{"formula": "HfZrVS6", "sg": "Cm", "case": "2D sheet, 2 layers", "xc": "rVV10", "cleavage energy [J/m²]": 0.42}
{"formula": "MnSeF", "sg": "P3m1", "case": "2D sheet, 1 layer", "xc": "r2SCAN+rVV10", "remark": "doubtful", "work function [eV]": 5.58}
{"formula": "Sc5SiS5", "sg": "C2/m", "case": "Hf replacing Sc (site 1 of 3), 1 in 20", "xc": "rMS-RPBEl", "density of states within about 0.4 eV of the Fermi level [states/eV per atom]": 0.231}
{"formula": "Tl2Pd3Se4(001)", "sg": "Fmmm", "case": "12.0 Å film", "xc": "HSE06 hybrid DFT", "calculated smallest direct gap [eV]": 1.248}
{"formula": "CaSc2In9", "sg": "P4/mmm", "case": "neutral Ca-on-Sc antisite, 24-atom cell, from the pure elements", "xc": "DFT (PBEsol)", "formation energy [eV]": 0.07}
{"formula": "Na2LaYTe4", "sg": "P2/m", "xc": "DFT (PBEsol)", "calculated band gap [eV]": 1.20}
{"formula": "Ag4Cu", "sg": "P4/nmm", "xc": "PET-OMat-S (machine-learned potential)", "volume [Å³ per atom]": 16.6}
{"formula": "NbTa8", "sg": "I4/mmm", "xc": "r2SCAN meta-GGA", "volume [Å³ per atom]": 18.0}
{"formula": "D022 VPd3(100)", "case": "7.6 Å film", "xc": "MEAM (force field)", "remark": "not the ground state", "surface energy [J/m²]": 2.18}
{"formula": "eta-Ta2N3", "sg": "Pnma", "xc": "r2SCAN meta-GGA", "volume [Å³ per atom]": 9.9}
{"formula": "HfTiPd4Al2(11-20)", "sg": "P-6m2", "case": "6.3 Å film", "xc": "HISS", "calculated band gap [eV]": 0.00}
{"formula": "Ti7Co3", "sg": "P63mc", "xc": "DFT (PBEsol)", "density of states within about 0.4 eV of the Fermi level [states/eV per atom]": 1.238}
{"formula": "aluminum oxide(010)", "sg": "P21/c", "case": "12.0 Å film", "xc": "HSE12s", "electron affinity [eV]": 3.38, "experiment": "Al2O3 (amorphous): electron affinity 3 eV"}
{"formula": "Sr3HfFe2O9", "sg": "P-3m1", "case": "neutral Sr vacancy (site 2 of 2), 45-atom cell", "xc": "PBE0", "calculated widest gap near the Fermi level [eV]": 0.824, "calculated gap between filled and empty levels [eV]": 0.824, "net spin moment of the cell [μB]": 22, "largest spin moment on one atom [μB]": 3.936}
{"formula": "Ge2Si5C(010)", "sg": "Cm", "case": "9.2 Å film", "xc": "r2SCAN meta-GGA", "electron affinity [eV]": 4.65}
{"formula": "YLuS3(110)", "sg": "Cmcm", "case": "14.3 Å film", "xc": "HSE06 hybrid DFT", "mean distance to the nearest neighbour [Å]": 2.612, "distance between the film's outermost nuclei [Å]": 13.37, "shortest distance between two atoms [Å]": 2.538}